| Formula | Space group | Case | Method | Result |
|---|---|---|---|---|
| orthorhombic ZnAlB<sub>4</sub> | #71 | - | MVS | density of states within about 0.2 eV of the Fermi level 0.119 states/eV per atom |
| cubic Au (gold) | #225 | +3% biaxial strain in the (111) plane | SevenNet-0 (machine-learned potential) | energy relative to the unstrained cell 5.626 meV/atom; mean in-plane stress, positive in tension 1.884 GPa |
| Ti2VSi2Ge | Cmmm | - | DFT (r2SCAN) | lattice constant a 3.548 Å; lattice constant b 4.313 Å; lattice constant c 11.21 Å; density 5.334 g/cm³; mean distance to the nearest neighbour 2.548 Å |
| triclinic YScS<sub>4</sub> | #2 | - | DFT (r2SCAN) | mean distance from Sc to its 7 nearest neighbours 2.686 Å |